tetragonal Al3Fe2Ni (P4/mmm)
functional: PET-OMat-S (machine-learned potential)
formation energy per atom: -0.5 eV/atom

cubic Cs3NaNb4O12 (Im-3m)
functional: SevenNet-0 (machine-learned potential)
formation energy per atom: -2.3 eV/atom